Simulation summary

CsNaY3(O2)F9 (space group Ama2), (001) surface by r2SCAN+rVV10 => surface energy 0.69 J/m²
GaInSeS (space group P6<sub>3</sub>mc, no. 186), (0001) surface plane by r2SCAN+rVV10 => surface energy 0.14 J/m²
SiS<sub>2</sub> (space group I4<sub>1</sub>22, no. 98), (101) surface plane by DFT-r2SCAN (remark: may be polar) => surface energy 0.26 J/m²
intermetallic Hf<sub>3</sub>Zr<sub>3</sub>Cu<sub>2</sub>Au (space group I4mm, no. 107), (109) surface plane by DFT-r2SCAN => surface energy 1.79 J/m²
Hg<sub>7</sub>Ge<sub>5</sub>F<sub>18</sub> (space group P321, no. 150), (02-21) surface plane by r2SCAN+D4 (remark: perhaps lowered by a distortion) => surface energy 0.20 J/m²
wurtzite BeTe, (10-10) surface plane by r2SCAN+rVV10 => surface energy 0.54 J/m²
Si<sub>11</sub>As<sub>4</sub> (space group F-43m, no. 216), (100) surface plane by DFT-r2SCAN => surface energy 1.20 J/m²
HgCu<sub>2</sub>SiTe<sub>4</sub> (space group Pmn2<sub>1</sub>, no. 31), (110) surface plane by DFT-r2SCAN => surface energy 0.19 J/m²